Relaxed structures from a DFT study of the gas-phase ligand exchange SiH(N(CH3)2)3 + AlCl3 → SiCl(N(CH3)2)3 + AlHCl2

They can include metastable forms and fragments. Learned potentials proposed many of the starting structures.

The reactants' complex (1 Al, 6 C, 3 Cl, 19 H, 3 N and 1 Si atoms, singlet), relaxed in ωB97X-D3(BJ):
33
pbc="F F F"
C 0.423 -0.106 2.293
H 0.684 0.532 3.149
H 1.007 -1.03 2.363
H -0.649 -0.351 2.327
N 0.752 0.614 1.032
C 0.098 1.952 1.074
H -0.989 1.845 1.201
H 0.306 2.499 0.147
H 0.498 2.524 1.922
Si 0.309 -0.333 -0.511
H 1.611 -0.639 -1.119
N -0.578 0.667 -1.557
C 0.029 1.212 -2.763
H 0.141 2.31 -2.695
H -0.591 0.983 -3.649
H 1.029 0.787 -2.919
C -1.903 1.196 -1.293
H -1.887 2.298 -1.194
H -2.601 0.945 -2.112
H -2.319 0.782 -0.363
N -0.522 -1.751 -0.069
C 0.192 -2.833 0.592
H 1.252 -2.575 0.734
H 0.156 -3.752 -0.022
H -0.241 -3.07 1.581
C -1.876 -2.1 -0.455
H -2.544 -2.195 0.423
H -1.887 -3.068 -0.988
H -2.298 -1.349 -1.133
Al 2.697 0.929 0.997
Cl 3.106 2.069 2.738
Cl 3.585 -0.998 1.073
Cl 3.009 2.007 -0.805
